Computed values

r2SCAN+rVV10 predicts that Pb3ZrTiRuO9 (Amm2) (+1.2% biaxial strain in the (100) plane) has a density of states within about 0.4 eV of the Fermi energy of 0.122 states/eV per atom, a spin polarization ratio near the Fermi energy of -90.62 %, a max. atomic spin moment m_s of 1.216 μB, an E_strained − E_unstrained of 2.937 meV atom⁻¹ and a mean in-plane normal stress in the tension-positive convention of 2.887 GPa.

HSE12s predicts that Cu12FeIn3 (P4/mmm) (+4.5% uniaxial strain along [100]) has a density of states within about 0.4 eV of the Fermi energy of 0.233 states/eV per atom, a spin polarization ratio near the Fermi energy of -8.58 % and a max. atomic spin moment m_s of 3.564 μB.

TM gives Ir4Mg2Si4Sr (I-42m) (at 5 GPa) a density of states within about 0.4 eV of the Fermi energy of 0.373 states/eV per atom.

hybrid DFT (HSE06) gives AgAl3NiPtZr3 (P-6) a density of states within about 0.4 eV of the Fermi energy of 0.438 states/eV per atom.